DFT results

## gaseous SF2Cl, name: chlorodifluorosulfur
ωB97X-D3(BJ) results
distance from the S centre to the nearest ligand F atom: 1.576 Å
longest S–F distance from the central atom to a ligand: 1.651 Å
distance between the sulfur and chlorine atoms: 2.140 Å
θ$_{min}$(Cl–S–F): 90 °
maximum bond angle θ(Cl-S-F): 151 °
F–S–F angle: 89 °

## gaseous SF3Cl⁺, doublet, in loosely held pieces, cation of: chlorotrifluorosulfur
ωB97X-D3(BJ) results
minimum internuclear distance r$_{min}$(S–F): 1.509 Å
distance between the sulfur and chlorine atoms: 2.967 Å

## gaseous SF3Cl⁻, doublet, anion of: chlorotrifluorosulfur
ωB97X-D3(BJ) results
distance from the S centre to the nearest ligand F atom: 1.656 Å
longest S–F distance from the central atom to a ligand: 1.726 Å
distance between the sulfur and chlorine atoms: 2.455 Å
θ$_{min}$(Cl–S–F): 91 °
maximum bond angle θ(Cl-S-F): 155 °
smallest ∠(F–S–F): 86 °